We ran DFT (r2SCAN) on V substituting for Zn (site 2 of 3) in Zn3Mo2O9 [P21/m] (1 in 6) and found that its length of lattice vector a is 7.777 Å, its b is 7.066 Å, its c-axis length is 8.560 Å, its doped-site bond distance d_avg, averaged over the 5 nearest neighbours is 2.012 Å and its relative change in volume per atom is 0.910 %.
We ran DFT (r2SCAN) on antimony replacing silicon (Sb_Si) (site 2 of 2) in Ti4Pt4GeSi3 [I-42m] (1 in 6) and found that its length of lattice vector a is 5.932 Å, its c-axis length is 11.87 Å, its doped-site bond distance d_avg, averaged over the 4 nearest neighbours is 2.651 Å and its relative change in volume per atom is 2.316 %.
We ran hybrid DFT (HSE06) on Mg2V2O7 [C2/m] and found that its length of lattice vector a is 6.437 Å, its b is 8.592 Å and its c-axis length is 4.923 Å.
When antimony replacing molybdenum (Sb_Mo) (site 2 of 2) in beta-MgMoO4 [C2/m] (1 in 4) is calculated with DFT (r2SCAN), the length of lattice vector a is 10.20 Å, the b is 9.344 Å, the c-axis length is 7.094 Å, the doped-site bond distance d_avg, averaged over the 4 nearest neighbours is 1.872 Å and the relative change in volume per atom is 0.471 %.
When tantalum replacing neptunium (Ta_Np) in NpH2 [Fm-3m] (1 in 16) is calculated with DFT (PBEsol) (remark: not the ground state), the length of lattice vector a is 5.093 Å, the doped-site bond distance d_avg, averaged over the 8 nearest neighbours is 1.947 Å and the relative change in volume per atom is -3.120 %.
When USiSe [I4/mmm] is calculated with DFT (PBEsol), the length of lattice vector a is 3.851 Å, the c-axis length is 15.87 Å, the ρ_calc is 9.736 g cm⁻³, the mean nearest-neighbor separation is 2.789 Å and the shortest interatomic distance d_min is 2.723 Å. Experimentally, USiSe (tetragonal, P4/nmm) has a density of 8.98 g/cm³ (X-ray density).
When Nb substituting for Si in alpha-cristobalite SiO2 [P41212] (12.5% Nb) is calculated with hybrid DFT (HSE06), the length of lattice vector a is 5.167 Å, the c-axis length is 7.513 Å, the doped-site bond distance d_avg, averaged over the 4 nearest neighbours is 1.899 Å and the relative change in volume per atom is 10.31 %.
We ran r2SCAN+D3(BJ) on TiMo3S4Se4 [P3m1] and found that its length of lattice vector a is 3.271 Å and its c-axis length is 25.21 Å.
We ran hybrid DFT (HSE06) on Rb2CoSe2 [Ibam] (remark: not the ground state) and found that its length of lattice vector a is 7.234 Å, its b is 13.74 Å and its c-axis length is 6.584 Å.
We ran r2SCAN+rVV10 on a sulfur substitutional (S_C) (site 1 of 2) in C [R-3m] (3.57% S) and found that its length of lattice vector a is 2.474 Å, its c-axis length is 21.52 Å, its doped-site bond distance d_avg, averaged over the 3 nearest neighbours is 1.717 Å and its relative change in volume per atom is 5.656 %.
When La substituting for Ba in BaMg2 [P63/mmc] (1 in 12) is calculated with DFT (r2SCAN), the length of lattice vector a is 6.619 Å, the c-axis length is 10.51 Å, the doped-site bond distance d_avg, averaged over the 16 nearest neighbours is 3.826 Å and the relative change in volume per atom is -1.589 %.
When SrLa2Ag2Al7 [C2/m] is calculated with DFT (r2SCAN), the length of lattice vector a is 9.905 Å, the b is 5.719 Å and the c-axis length is 9.622 Å.